[PBEsol] orthorhombic AuSnInSe3 (Cmcm): ΔH_f = -0.35 eV atom⁻¹
[PBEsol] monoclinic Sr4P2ClBr (P2/m), neutral V_P (site 2 of 2), 32-atom simulation cell (remark: doubtful): total magnetic moment per cell = 0.143 μ_B, largest on-site spin moment = 0.004 μ_B
[HSE06] hexagonal Ag2Al (P-62m), neutral Al_i, supercell size: 27 atoms, chemical potential limit: Al-rich (remark: doubtful: it includes the strain energy of another functional's geometry): ΔE_f = 3.45 eV
[HSE06] orthorhombic Bi3SbS6 (Cmc2_1): V/N = 27.2 Å3/atom
[WC] orthorhombic La2Cu8AlIn (Immm): electronic density of states near the Fermi level (within about 0.4 eV) = 0.532 states/eV per atom
[PBEsol] tetragonal TaCu2Zn3 (P4/mmm): elastic stiffness coefficient c33 = 167.2 GPa, elastic stiffness coefficient c44 = 113.3 GPa, Poisson's ratio (Hill) = 0.308, longitudinal wave speed c_L in a polycrystal = 4.780 km s⁻¹, polycrystalline transverse sound velocity = 2.517 km s⁻¹, Θ_D (elastic) = 353.2 K
[r2SCAN] rhombohedral KTlCl2 (R3m) (remark: doubtful): hole effective mass (harmonic mean over directions) = 1.583 m_0
[PET-OMat-S (machine-learned potential)] tetragonal Y2CuAl7 (P4mm), neutral V_Al (site 1 of 5), 30-atom simulation cell, with respect to the elemental phases: ΔE_f = 0.70 eV